Computed values

r²SCAN predicts that GaHf6N3 (space group P21/m) has a bulk modulus of 172 GPa.